First-principles data

Within PET-OMat-S (machine-learned potential), zinc-blende MgS is found to have a polycrystalline longitudinal sound velocity of 6.340 km/s, a polycrystalline transverse sound velocity of 3.111 km/s and an elastic-constant Debye temperature T$_{D}$ of 365.2 K.